According to GGA-PBEsol, AlGaNP (space group R3m) (remark: doubtful: it includes the strain energy of another functional's geometry) has a ΔEf of -0.39 eV/atom.

According to PBE+D4, In2TeSe (space group R3m) (remark: doubtful: it includes the strain energy of another functional's geometry) has a ΔEf of -0.36 eV/atom.

At the GGA-PBE level, Fe8W2MoTi (space group P3m1) (remark: doubtful: it includes the strain energy of another functional's geometry) shows a ΔEf of -0.01 eV/atom.

According to GGA-PBE, PbBe2LiGe (space group P4/nmm) has a ΔEf of 0.19 eV/atom.